Simulation summary

| formula | system | method | remark | result |
|---|---|---|---|---|
| Si-rich hydrogenated amorphous silicon nitride (a-SiN:H, 13 at.% H, Si52N56H16 supercell) | reaction Si-N + H2 → Si-H + H-N of one molecule with one Si-N bond, mean over 3 typical bonds | r²SCAN+rVV10 | this method missed its lab check on reaction energies; the glass is a bond-switching model; at some sites the attacked bond doesn't fully break | reaction energy relative to the gas-phase molecule and the pristine glass (negative = exothermic) 1.11 eV |
| decomposition of chemisorbed or physisorbed Al(CH2CHCH2)I2 to surface-bound Al(CH2CHCH2)I and I on Al/Ir-terminated IrAl(110) | - | rev-vdW-DF2 | this method puts whole depositions too far uphill | reaction energy E_rxn, non-interacting separate adsorbates -0.08 eV |
| *MoOCl4 → *MoCl4 + *O on t-MoSi2(112) (tetragonal phase, Si-terminated) | - | rev-vdW-DF2 | this method puts whole depositions too far uphill; the surface itself rearranges | reaction energy E_rxn, non-interacting separate adsorbates -0.35 eV |
| bond scission step Si(CH3)2(OC(CF3)(CHC(CF3)(O)))(ad) → Si(CH3)(OC(CF3)(CHC(CF3)(O)))(ad) + CH3(ad) at the (111) face of Ir | - | rev-vdW-DF2 | not checked against measurements | reaction energy E_rxn, non-interacting separate adsorbates -0.43 eV |